First-principles data

## Co2InGe2 (P-3m1, no. 164)
HSE12s+SOC results
computed band gap: 0.00 eV

## Pt4AgTi5 (Pmmm, no. 47)
HSE06 results
computed band gap: 0.00 eV

## Ta2WCo (Fm-3m, no. 225)
r²SCAN+SOC results
computed band gap: 0.00 eV

## ordered In0.4Al0.6As0.4Sb0.6 (R3m, no. 160), (0001) in-plane biaxial strain of -4.5%
evGW@r²SCAN results
computed band gap: 1.29 eV

## RaTe2 (C2/c, no. 15)
r2SCAN results
computed band gap: 0.67 eV

## Al6PAs4Sb (Pmm2, no. 25), at the lattice parameters of Ga6PAs4Sb
HSE06 results
computed band gap: 1.65 eV

## ScIn3S6 (R3, no. 146)
TASK results
computed band gap: 2.41 eV

## CsK2AsO4 (I-42m, no. 121), 10 GPa
HSE06 results
computed band gap: 6.13 eV

## Sr2Pd3In (R-3m), on the lattice of Ca2Pd3In
MS-B86bl results
computed band gap: 0.00 eV

## ordered Hg0.5Zn0.5Se (P6_3mc, no. 186)
PBEsol results
computed band gap: 0.00 eV

## plumbous oxide (Pnma, no. 62), (100) in-plane biaxial strain of -3%
r²SCANh results
computed band gap: 2.51 eV
lab value: unstrained PbO (phase not stated): band gap = 2.8 eV

## ScSbSe (P4/nmm, no. 129)
HISS+SOC results
computed band gap: 0.00 eV

## silver aluminum disulfide (R-3m, no. 166)
r2SCAN results
computed band gap: 2.15 eV
lab value: AgAlS2 (chalcopyrite, I-42d): band gap = 3.13 eV

## KRbLaYTe4 (P2/m, no. 10), (001) in-plane biaxial strain of +1.6%
HSE06 results
computed band gap: 2.24 eV

## AuGaSSe (I212121)
HSE06 results
computed band gap: 0.77 eV

## BaMnSb (P4/nmm, no. 129)
HSEsol results
remark: not the ground state
computed band gap: 0.00 eV